DFT results

With CCSD(T)//ωB97X-D3(BJ), we obtain for dissociative electron ionisation of an isolated SnOF molecule giving neutral SnO, F⁺ and 2 outgoing electrons (remark: not checked against measurements) a thermochemical threshold energy at 0 K of 20.14 eV.
With B2GP-PLYP-D3(BJ)//ωB97X-D3(BJ), we obtain for the gas-phase dissociative ionization e⁻ + SiCpCl → SiCl⁺ + Cp + 2 e⁻ (remark: not checked against measurements) a thermochemical threshold energy at 0 K of 10.50 eV.
Calculations on the gas-phase dissociative electron attachment e⁻ + Ta(vinyl)Cl4 → Ta(vinyl)Cl3 + Cl⁻ with B2GP-PLYP-D3(BJ)//ωB97X-D3(BJ) (remark: not checked against measurements) yield a thermochemical threshold energy at 0 K of 0.37 eV.
Calculations on the gas-phase dissociative electron attachment e⁻ + AlMe2(iBu) → AlMe2 + iBu⁻ with ωB97M-V//ωB97X-D3(BJ) (remark: not checked against measurements) yield a thermochemical threshold energy at 0 K of 3.40 eV.
Calculations on the gas-phase ion-pair formation e⁻ + SH(OiPr) → S(OiPr)⁺ + H⁻ + e⁻ with PBE0-D3(BJ)//ωB97X-D3(BJ) (remark: not checked against measurements) yield a thermochemical threshold energy at 0 K of 10.89 eV.
With PBE0-D3(BJ)//ωB97X-D3(BJ), we obtain for the gas-phase dissociative electron attachment e⁻ + SiCl3(O2CH) → SiCl3⁻ + O2CH (remark: not checked against measurements) a thermochemical threshold energy at 0 K of 1.93 eV.
With r2SCAN-D4//ωB97X-D3(BJ), we obtain for gas-phase negative ion formation via e⁻ + WF3Cl2 → WF3Cl⁻ + Cl (remark: not checked against measurements) a thermochemical threshold energy at 0 K of 1.48 eV.
Calculations on the dissociation of an isolated Ta(SiH3)F4 molecule into Ta(SiH3)F3 and F⁻ upon capture of a free electron with ωB97M-V//ωB97X-D3(BJ) (remark: not checked against measurements) yield a thermochemical threshold energy at 0 K of 2.61 eV.
Calculations on the gas-phase ion-pair formation e⁻ + GaH3(SMe2) → GaH2(SMe2)⁺ + H⁻ + e⁻ with ωB97M-V//ωB97X-D3(BJ) (remark: not checked against measurements) yield a thermochemical threshold energy at 0 K of 8.24 eV.
Calculations on the gas-phase dissociative electron attachment e⁻ + tBuF → CH3CFCH3 + CH3⁻ (parent molecule: tert-butyl fluoride) with PBE0-D3(BJ)//ωB97X-D3(BJ) (remark: not checked against measurements) yield a thermochemical threshold energy at 0 K of 3.70 eV.
Calculations on dissociative electron attachment to gas-phase MoF2(OH) forming OH⁻ and MoF2 with ωB97M-V//ωB97X-D3(BJ) (remark: not checked against measurements) yield a thermochemical threshold energy at 0 K of 2.72 eV.
With B2GP-PLYP-D3(BJ)//ωB97X-D3(BJ), we obtain for gas-phase S⁺ formation via e⁻ + NS → N + S⁺ + 2e⁻ (remark: not checked against measurements) a thermochemical threshold energy at 0 K of 14.92 eV.
With PBE0-D3(BJ)//ωB97X-D3(BJ), we obtain for the gas-phase dissociative electron attachment e⁻ + Mo(EtCp)(CO)2(NO) → Mo(CO)2(NO)⁻ + EtCp (remark: not checked against measurements) a thermochemical threshold energy at 0 K of 3.28 eV.
Calculations on the gas-phase dissociative electron attachment e⁻ + Cu(vtms) → Cu⁻ + SiMe3(vinyl) (vtms: vinyltrimethylsilane) with PBE0-D3(BJ)//ωB97X-D3(BJ) (remark: not checked against measurements) yield a thermochemical threshold energy at 0 K of -0.69 eV.
With CCSD(T)//ωB97X-D3(BJ), we obtain for the gas-phase dissociative electron attachment e⁻ + Ti(OtBu) → Ti + OtBu⁻ (remark: not checked against measurements; a ground state's spin is unsure; spin-contaminated) a thermochemical threshold energy at 0 K of 2.34 eV.
With CCSD(T)//ωB97X-D3(BJ), we obtain for the gas-phase dissociative electron attachment e⁻ + ZnH → Zn + H⁻ (remark: not checked against measurements) a thermochemical threshold energy at 0 K of 0.12 eV.
Calculations on the gas-phase dissociative ionization e⁻ + ZnF(acac) → Zn(acac) + F⁺ + 2 e⁻ (acac: acetylacetonato) with ωB97M-V//ωB97X-D3(BJ) (remark: not checked against measurements) yield a thermochemical threshold energy at 0 K of 22.76 eV.
Calculations on the ionizing electron–Ru(CO)3(PH3) collision producing Ru(CO)2(PH3) + CO⁺ + 2e in the gas phase with B2GP-PLYP-D3(BJ)//ωB97X-D3(BJ) (remark: not checked against measurements) yield a thermochemical threshold energy at 0 K of 15.96 eV.
With ωB97M-V//ωB97X-D3(BJ), we obtain for the gas-phase dissociative ionization e⁻ + NiCl2(NHMe2) → NiCl(NHMe2) + Cl⁺ + 2 e⁻ (remark: not checked against measurements) a thermochemical threshold energy at 0 K of 16.35 eV.
Calculations on the gas-phase ion-pair formation e⁻ + GaCl2(OiPr) → GaCl(OiPr)⁺ + Cl⁻ + e⁻ with ωB97M-V//ωB97X-D3(BJ) (remark: not checked against measurements) yield a thermochemical threshold energy at 0 K of 8.06 eV.
Calculations on the gas-phase dissociative ionization e⁻ + AlMe(NMe2)2 → Al(NMe2)2⁺ + CH3 + 2 e⁻ with r2SCAN-D4//ωB97X-D3(BJ) (remark: not checked against measurements) yield a thermochemical threshold energy at 0 K of 9.73 eV.
With B2GP-PLYP-D3(BJ)//ωB97X-D3(BJ), we obtain for the gas-phase ion-pair formation e⁻ + ZrCl3(acac) → ZrCl3⁺ + acac⁻ + e⁻ (acac: acetylacetonato) (remark: not checked against measurements) a thermochemical threshold energy at 0 K of 10.39 eV.
With B2GP-PLYP-D3(BJ)//ωB97X-D3(BJ), we obtain for the gas-phase ion-pair formation e⁻ + WOBr3 → WOBr2⁺ + Br⁻ + e⁻ (remark: not checked against measurements) a thermochemical threshold energy at 0 K of 8.45 eV.
With PBE0-D3(BJ)//ωB97X-D3(BJ), we obtain for dissociative electron ionisation of an isolated BrF2 molecule giving neutral BrF, F⁺ and 2 outgoing electrons (remark: not checked against measurements) a thermochemical threshold energy at 0 K of 18.86 eV.
With PBE0-D3(BJ)//ωB97X-D3(BJ), we obtain for the gas-phase dissociative electron attachment e⁻ + Ti(CH2SiMe3)Cl3 → Ti(CH2SiMe3)Cl2⁻ + Cl (remark: not checked against measurements) a thermochemical threshold energy at 0 K of 2.53 eV.
Calculations on the gas-phase dissociative ionization e⁻ + PPhCl2 → PPhCl + Cl⁺ + 2 e⁻ with ωB97M-V//ωB97X-D3(BJ) (remark: not checked against measurements) yield a thermochemical threshold energy at 0 K of 16.33 eV.
Calculations on the gas-phase EI fragmentation WH2F3 + e⁻ → [WH2F2]⁺ + F + 2e⁻ with PBE0-D3(BJ)//ωB97X-D3(BJ) (remark: not checked against measurements) yield a thermochemical threshold energy at 0 K of 12.99 eV.
Calculations on the gas-phase dissociative ionization e⁻ + Ru(PhEt)(chd) → Ru(chd)⁺ + PhEt + 2 e⁻ (PhEt: ethylbenzene, chd: 1,3-cyclohexadiene) with PBE0-D3(BJ)//ωB97X-D3(BJ) (remark: not checked against measurements) yield a thermochemical threshold energy at 0 K of 9.18 eV.
Calculations on gas-phase negative ion formation via e⁻ + C6F14 → CF3CF2CF2CF2CF2CF2⁻ + F (parent molecule: perfluorohexane) with ωB97M-V//ωB97X-D3(BJ) (remark: not checked against measurements) yield a thermochemical threshold energy at 0 K of 3.13 eV.
With PBE0-D3(BJ)//ωB97X-D3(BJ), we obtain for the Rh(SiH3)(CO)⁻ + CO⁺ ion-pair channel of gas-phase Rh(SiH3)(CO)2 under electron impact (remark: not checked against measurements) a thermochemical threshold energy at 0 K of 14.24 eV.
Calculations on the electron-impact fragmentation of CH3Br gas into the cation CH2Br⁺ and the atomic anion H⁻ with PBE0-D3(BJ)//ωB97X-D3(BJ) (remark: not checked against measurements) yield a thermochemical threshold energy at 0 K of 12.24 eV.
With B2GP-PLYP-D3(BJ)//ωB97X-D3(BJ), we obtain for the gas-phase dissociative ionization e⁻ + IrCp(CO)(PMe3) → IrCp(CO) + PMe3⁺ + 2 e⁻ (remark: not checked against measurements; a ground state's spin is unsure) a thermochemical threshold energy at 0 K of 11.21 eV.